Calculated properties

- TiAcRbS₄ (space group P2₁/m): r2SCAN+rVV10 effective hole mass parallel to b 0.61 m₀, hole effective mass at 14° from [101̄] 2.4 m₀, m_h* along [101] 13 m₀
- AgLaSrTe₃ (space group Cmcm): r2SCAN+rVV10 hole effective mass along [001] 0.42 m₀, hole effective mass along a 1.1 m₀, effective hole mass parallel to b 1.4 m₀
- La2NiGaO6 (space group C2/m): r2SCAN+U effective mass of holes at 11° to the bc-plane normal 0.52 m₀, hole band mass in a direction inclined at 11° to [001] 1.7 m₀, effective hole mass parallel to b 2.3 m₀
- CaCm₂H₈ (space group Immm): r2SCAN hole effective mass along a 0.098 m₀, effective hole mass parallel to b 0.18 m₀, hole effective mass along [001] 30 m₀
- Ca₂Ba₂As₂O (space group I4/mmm): r2SCAN+rVV10 basal-plane hole effective mass 0.24 m₀, hole effective mass along [001] 1.9 m₀
- VAlO₃ (space group P1): r2SCAN+U effective hole mass along a direction 2 degrees from the crystallographic b axis 34 m₀
- AcCeNa₂S₄ (space group P2/m): r2SCAN+rVV10 effective hole mass parallel to b 23 m₀
- Cs5Rb3Br8 (space group R-3m): r2SCAN+rVV10 basal-plane hole effective mass 2.7 m₀, hole effective mass along [001] 2.6 m₀
- LiCrAmF6 (space group P21/c): r2SCAN+U hole effective mass along a 33 m₀, effective hole mass parallel to b 49 m₀
- CoBaO₂Cl (space group Cmcm): r2SCAN+U hole effective mass along [001] 2.5 m₀, hole effective mass along a 9.2 m₀
- AgSO₃F (silver fluorosulfonate) (space group C2/m): r2SCAN+rVV10 effective hole mass parallel to b 3.0 m₀, hole effective mass along a 3.3 m₀, out-of-plane hole effective mass (⊥ ab) 21 m₀
- CdHgGeSe₄ (space group I4̄): r2SCAN+rVV10 basal-plane hole effective mass 0.68 m₀, hole effective mass along [001] 0.72 m₀
- Sr₂ZnNi₂P₄O₁₆ (space group P1): r2SCAN+U hole band mass in a direction inclined at 3° to [100] 6.7 m₀, effective hole mass along a direction 20 degrees from the crystallographic b axis 12 m₀, m_h* (17° from c*) 44 m₀
- ordered ZnSiAs₁.₅P₀.₅ (space group C2): r2SCAN m_h* (26° from c*) 0.22 m₀, effective hole mass parallel to b 0.42 m₀, hole band mass in a direction inclined at 26° to [100] 0.62 m₀
- Ca₃Ge₄ (space group P6₃/m): r2SCAN basal-plane hole effective mass 1.2 m₀, hole effective mass along [001] 1.6 m₀
- SnGe6Se8 (space group R-3): r2SCAN+rVV10 basal-plane hole effective mass 2.1 m₀, hole effective mass along [001] 0.94 m₀
- HfBa₂O₂S₂ (space group I4/mmm): r2SCAN basal-plane hole effective mass 0.66 m₀, hole effective mass along [001] 1.3 m₀
- BeTlCsBr₄ (space group P2₁/m): r2SCAN+rVV10 hole band mass in a direction inclined at 4° to [100] 0.55 m₀, m_h* (4° from c*) 4.5 m₀, effective hole mass parallel to b 6.1 m₀
- C₂H₈B₂F₆LiNO (space group Cmcm): r2SCAN+rVV10 hole effective mass along a 2.9 m₀, hole effective mass along [001] 4.1 m₀
- InLi₂IO₆ (space group R3): r2SCAN basal-plane hole effective mass 5.3 m₀, hole effective mass along [001] 3.9 m₀
- CrF3 (space group R-3): r2SCAN+U+rVV10 basal-plane hole effective mass 16 m₀
- FeMg₁₀O₁₁ (space group P1̄): r2SCAN+U effective hole mass along a direction 9 degrees from the crystallographic b axis 8.4 m₀, hole band mass in a direction inclined at 17° to [100] 17 m₀
- V₂TiSrO₈ (space group P3̄m1): r2SCAN basal-plane hole effective mass 1.4 m₀
- Rb2PuO4 (space group I4/mmm): r2SCAN basal-plane hole effective mass 8.2 m₀